Computed values

We ran PBEsol on HSE06 geometries on a W–vacancy defect pair (WHf–VO) in monoclinic HfO2 (charge +2, spin 1, on the O site with 3 Hf at a mean 2.08 Å, about C1 symmetry, nucleus: W with 6 O at 1.93 to 2.23 Å, part of the defect and with the most spin) (remark: transition-metal guests' couplings missed their lab check; much of the isotropic part may be the PAW potential's error; the PAW potential made test molecules' isotropic parts too large; the orbital term is left out, and may be large; the isotropic part lacks core polarization) and found that its ¹⁸³W isotropic hyperfine coupling constant is -2.59 MHz.